DFT results

r2SCAN+rVV10 predicts that the reaction O-VOCl2* + H → O-VOCl* + HCl (ligand's removal by a hydrogen atom; following O-H* + VOCl3 → O-VOCl2* + HCl; the grafted V is bonded to one O of the surface) on α-cristobalite SiO₂(101) with single silanols (one OH per surface Si) at 4.9 per nm² (surface cell area 1.63 nm²) (remark: not checked against measurements) has an adsorption energy before reaction (negative if bound) of -0.04 eV, a reaction energy (from the separated reactants to the separated products) of -1.41 eV, a reaction energy (from the separated reactants to the adsorbed products, before desorption) of -1.80 eV and a desorption energy of the gaseous product of 0.39 eV.

r2SCAN+rVV10 predicts that the etch step I(g) → I (on its neighbour Ge), with the surface's Ge-Ge (the named bond) parted, and Ge-H formed (the first reaction of I• near the Ge-Ge dimer bond of (*Ge)2(*GeH)GeI) on mono-H-terminated Ge(100)-(2×1) (one H bonded to each dimer atom) (surface unit cell of 1.28 nm²) (remark: not checked against measurements; the radical is already chemically bound; without the halogen atom's spin-orbit coupling) has an adsorption energy before reaction (negative if bound) of -0.84 eV.